First-principles data

We ran HSE06@PBE on c-boron nitride(110) surface (8.9 Å thick film) and found that its calculated band gap is 3.78 eV. Experiment gives bulk BN (cubic, F-43m) a band gap of 6.4 eV.